Calculated properties

RbCO2N4(110) slab in #15
functional: r2SCAN+rVV10
remark: may be polar
γ_surf: 0.3 J/m²

Hf6Nb2Mn11 in P-6m2
functional: DFT (r2SCAN)
remark: the magnetic order is undecided
maximum local magnetic moment: 3.11 Bohr magnetons
μ0M: 0.08 T
absolute spin polarisation at the Fermi level: 19 %

V2(PO4)F in I41/amd
functional: r2SCAN+U
mean atomic volume: 12 Å³/atom

Li4CaTeI4 in #156
functional: DFT (r2SCAN)
calculated density: 3.54 g/cc
energy relative to the most stable decomposition products: 19 meV per atom
cohesive energy of the solid: 3.05 eV per atom

GeTeSe in #60
functional: r2SCAN+rVV10
formation energy per atom: -0.2 eV per atom

AgBi2Te4 in #166
functional: DFT (r2SCAN)
magnetic moment per atom: 0.0 Bohr magnetons per atom

CuHgO2 in I41/a
functional: DFT (r2SCAN)
magnetic moment per atom: 0.0 Bohr magnetons per atom

WNi3P4 in P-6m2
functional: r2SCAN+rVV10
calculated density: 7.86 g/cc
energy relative to the most stable decomposition products: 44 meV per atom
cohesive energy of the solid: 5.13 eV per atom
D(EF): 0.31 per eV per atom

PrZn3WN5 in P1
functional: DFT (r2SCAN)
calculated density: 7.19 g/cc
energy relative to the most stable decomposition products: 65 meV per atom

Cu6ZnSn in #25
functional: DFT (r2SCAN)
calculated density: 9.06 g/cc
energy relative to the most stable decomposition products: 34 meV per atom
cohesive energy of the solid: 3.52 eV per atom
D(EF): 0.31 per eV per atom

AuTe2Cl in #63
functional: r2SCAN+rVV10
shear modulus μ: 20 GPa
E: 51 GPa

ordered In0.5Al0.5Sb in #115
functional: DD-r2SCANH with spin-orbit coupling
offset of the lowest direct gap above the band gap computed with DD-r²SCANH: 0.02 eV

Sn2VO3(BO3) in P21/c
functional: r2SCAN+rVV10
remark: the magnetic order is undecided
magnetic moment per atom: 0.2 Bohr magnetons per atom

wakefieldite (YVO4)
functional: r2SCAN+rVV10
calculated density: 4.28 g/cc
energy relative to the most stable decomposition products: -192 meV per atom
cohesive energy of the solid: 6.78 eV per atom
experiment: density 4.25 g/cm³ (zircon type, synthetic)

Sr2YF7 in #1
functional: DFT (r2SCAN)
theoretical band gap Eg: 7.3 eV

Mg2MnRuN4 in #2
functional: DFT (r2SCAN)
maximum local magnetic moment: 2.58 Bohr magnetons
E(lowest non-FM order) − E(FM): -13.2 meV per magnetic atom